| formula | theory | interface energy [J/m²] |
|---|---|---|
| LaB6 on Si(001) | r2SCAN | 1.55 |
| PdIn on SiGe(001) | r2SCAN | 0.72 |
| TiNi2Ga on BP(110) | r2SCAN | 1.33 |
| AuCu on ZnTe(110) | r2SCAN | 0.80 |
| TaRh3 on GaN(10-10) | r2SCAN | 2.21 |
| Na on Cd2SeTe(110) | r2SCAN | -3.20 |
| Hf3Si2 on InP(110) | r2SCAN | 0.46 |
| TiSi on N-terminated diamond(111) | r2SCAN | 3.73 |
| MgGa2 on F-terminated diamond(111) | r2SCAN | -4.75 |
| ScNi2Ga on Si(111) | r2SCAN | -0.18 |
| Ti3SiC2 on GaN(0001) | r2SCAN | -1.40 |
| Nb3In on AlGaSb2(110) | r2SCAN | 0.58 |
| VIr3 on AlAs(001) | r2SCAN | 0.80 |
| MoIr3 on 6H-SiC(0001) | r2SCAN | 0.62 |
| HfSi on Si(001), with segregated Mo | r2SCAN | 1.52 |
| IrO2 on SiGe(110) | r2SCAN | -4.75 |
| ScSn2 on Si(001) | r2SCAN | 0.64 |
| Nb3Ge on CdZnTe2(110) | r2SCAN | 0.89 |
| ReSi on Si(001), with segregated Ge | r2SCAN | 1.52 |
| TiN on Si(001) | r2SCAN | 2.17 |
| WSi2 on Si(111), with segregated Mo | r2SCAN | 1.38 |
| PdAs2 on Ge(001) | r2SCAN | 0.80 |
| MoNi4 on SiGe(001) | r2SCAN | -0.31 |
| Pt on InAlP2(001) | r2SCAN | -1.53 |
| Ni5Ga3 on ZnSe(001) | r2SCAN | 1.16 |
| Zr2Ag on SiGe(110) | r2SCAN | -1.29 |
| V3Pt on 3C-SiC(001) | r2SCAN | 2.08 |
| Ho on CdTe(001) | r2SCAN | -1.67 |
| TaSn2 on diamond(001) | r2SCAN | 4.07 |
| IrSi on Si(001), with segregated Al | r2SCAN | 1.08 |
| Er on SiGe(001) | r2SCAN | -3.00 |
| Sc on AlP(110) | r2SCAN | -1.42 |